Formula & System & Functional & Remark & Result \\
\hline
N in place of one Al atom 1.1 Å below the Al-terminated Al3Ta(110) surface & N relaxes off the site & r²SCAN+rVV10 on rescaled rev-vdW-DF2 geometries & the same calculation in rev-vdW-DF2 missed its lab check on pure metals; metastable, as a structure with a displaced host atom lies lower & E$_{form}$(N_Al) with respect to NH$_3$(g) − 3/2 H$_2$(g) and solid Al 2.60 eV; segregation energy ΔE$_{seg}$ referenced to a like site 4.0 Å beneath the surface (negative values favour this site) 0.50 eV \\
gas-phase reaction IrCp(CO)(OH2) → IrCp(OH2) + CO & - & a collision-limit estimate on ωB97M(2)//PBE0-D3(BJ) & not checked against measurements & upper-bound log10 k(p→∞) at 200 °C, with k in s⁻¹ -12.5; upper-bound log10 k(p→∞) at 300 °C, with k in s⁻¹ -7.0; upper-bound log10 k(p→∞) at 400 °C, with k in s⁻¹ -3.2 \\